Calculated properties

According to r²SCAN, InPd2Mg2 (P4/mbm) has a shear modulus G of 27.2 GPa, a tensile modulus of 74.0 GPa, a Poisson's ratio (μ) of 0.36, a volumetric mass density of 7.00 g/cm³, a bulk modulus (K) of 82.6 GPa and a universal anisotropic index of 1.9. According to r²SCAN, Sc5CuAl4 (P4/mmm) has a shear modulus G of 45.4 GPa, a tensile modulus of 115 GPa, a Poisson's ratio (μ) of 0.27, a volumetric mass density of 3.48 g/cm³, a bulk modulus (K) of 81.9 GPa and a universal anisotropic index of 4.2.